First-principles data

PrSF (P4/nmm), missing F atom
functional: a hydrogen-like model (on r²SCAN+rVV10's band mass)
remark: a hydrogen-like estimate; 4f levels left out
depth of the deepest anion vacancy level from the nearest band edge (HSE06): 0.03 eV
donor ionisation energy E_C − E_D calculated with HSE06: 0.03 eV